Computed values

1. Al2CuPSe2 in F222, no. 22: HSE06 computed band gap 2.08 eV
2. Cu5Mg(10-10) surface in R32, no. 155, 3.9 Å thick: HSE06 computed band gap 0.00 eV
3. Pt5Ir4 in I4/mmm, no. 139: v2-sregTM computed band gap 0.00 eV
4. Co8V(110) surface in I4/mmm, no. 139, 20.9 Å thick: PBEsol (remark: doubtful) computed band gap 0.00 eV
5. GaCoRuGe in F-43m, no. 216: r2SCAN+rVV10 computed band gap 0.00 eV
6. V4Ca3Sr3O14 in Cmmm, no. 65: HSEsol computed band gap 0.00 eV
7. Pt5Rh6Ta(010) surface in Cmmm, no. 65, 11.6 Å thick: r²SCAN computed band gap 0.00 eV
8. BaCaPb in P4/nmm, (001) surface, 8.4 Å film: HSE06 computed band gap 0.51 eV